Computed values

Task: estimate the r²SCAN+rVV10+SOC result for Sn on the Sb site (site 4 of 6) in BiInSb6Te12 [P1, no. 1] (on 1 of 12 sublattice sites) (remark: doubtful: it includes the strain energy of another functional's geometry).
Answer: substitutional energy -0.2 eV

Q: What does AM05 give for Se on the S site (next to 3 Cd and 3 Pb) in Pb2CdS3 [P-3m1, no. 164] (on 1 of 27 sublattice sites) (remark: doubtful: it includes the strain energy of another functional's geometry)?
A: The substitutional energy is 0.0 eV.